Simulation summary

[LDA] SnGeSSe [P3m1] (remark: without LO-TO splitting): highest Γ-point phonon frequency = 269 cm^-1